The (10-10) facet of AcOH in R-3m (4.8-Å-thick slab) was studied in GGA-PBEsol, where its surface energy equals 1.1 J/m2.
Y3ScRh4Te4 in P-43m was studied in HSE, where its energy of mixing from ScRhTe and YRhTe in the F-43m structure equals 6.26 meV/atom.
A neutral platinum vacancy defect (VPt) (site 1 of 4) in Ti2Pt9Ge in P4/mmm (supercell size: 24 atoms, reference: pure elements) was studied in GGA-PBEsol, where its defect formation energy equals 0.9 eV.
The (11-20) facet of Ru5Co2 in R-3m (5.3-Å-thick slab) was studied in GGA-PBEsol, where its work function equals 4.6 eV.
Cu2HgGeS4 in Fmm2 was studied in HSE, where its lattice constant a equals 7.806 Å, its lattice constant b equals 7.816 Å, its lattice constant c equals 10.60 Å, its density equals 5.430 g/cm³, its mean distance to the nearest neighbour equals 2.302 Å and its mean distance from Cu to its 4 nearest neighbours equals 2.330 Å. In experiments on Cu2HgGeS4 (tetragonal, low-temperature modification, I-42m), the density is 5.5339 g/cm³ (X-ray density).
The (110) facet of ScAgF4 in P2_1/c (9.7-Å-thick slab) was studied in PET-MAD-S 1.6 (machine-learned potential), where its surface energy equals 0.5 J/m2.
Within HSE, a neutral C vacancy (site 2 of 2) in Ta5Nb3C2N2 in P3m1 (48-atom cell, from the pure elements) (remark: doubtful: it includes the strain energy of another functional's geometry) is found to have a defect formation energy of 3.2 eV.
MnNi3Ga2 in P-3m1 was studied in DFT-LDA (remark: doubtful: it includes the strain energy of another functional's geometry), where its energy of formation equals -0.3 eV/atom.